Simulation summary

According to r2SCAN meta-GGA, Zr3HfO8 (Pmm2) (+1% uniaxial strain along [001]) has a calculated VBM–CBM gap of 4.73 eV.
According to rVV10, ScVBr6 (P-31m) (+1% axial strain in the [1-100] direction) has a lattice parameter a of 6.570 angstrom, a lattice parameter c of 6.387 angstrom, a density ρ of 4.027 g/cm3, an average distance from each atom to its closest neighbor of 2.586 angstrom, a smallest first-neighbour distance of vanadium of 2.573 angstrom and a first-shell V bond distance (max.) of 2.576 angstrom.
At the BLYP level, an isolated sheet of PbPTe3 shows an EA of 4.16 eV.
According to DFT (PBEsol), RuCo3GeSi3 (R3) has a mean atomic volume of 11.6 Å³/atom.
According to DFT (PBEsol), B1 lanthanum monophosphide (shear strain of +3.6% between the [110] and [001] directions) has an average distance from each atom to its closest neighbor of 2.989 angstrom, a smallest first-neighbour distance of phosphorus of 2.989 angstrom and a first-shell P bond distance (max.) of 2.989 angstrom.
At the LDA+U level, Ti2RuFeO6 (R3) shows a calculated VBM–CBM gap of 0.54 eV.
According to DFT-LDA, CaCu2O2 (I4_1/amd) (+0.8% axial strain in the [110] direction) has a mean atomic volume of 12.2 Å³/atom.
According to r2SCAN meta-GGA, Cd2Mg2ZnTe5 (R3m) has an electron effective mass of 0.14 m₀.
According to DFT (PBE), PtNiAgCu5 (Pmm2) has an electronic DOS in a window of about ±0.2 eV centered on the Fermi energy of 0.487 states/eV per atom.
At the DFT (PBE) level, NaHZr2O5 (Cm) shows a calculated VBM–CBM gap of 2.88 eV.
According to SevenNet-0 (machine-learned potential), Ge2SnTiO6 (P4/mmm) (remark: without LO-TO splitting) has a highest Γ-point phonon frequency of 865 cm^-1.
According to DFT (PBEsol), LaLi2In (Fm-3m) (under an applied pressure of 2 GPa) has a calculated VBM–CBM gap of 0.00 eV.